Computed values

[PBEsol] high-temperature V3O5 (C2/c): total magnetic moment per atom = 0.6 Bohr magnetons per atom